We ran DFT (r2SCAN) on c-Zr3N4 (-1% biaxial strain in the (001) plane) and found that its elastic strain energy is 3.021 meV atom⁻¹ and its mean in-plane normal stress in the tension-positive convention is -4.486 GPa.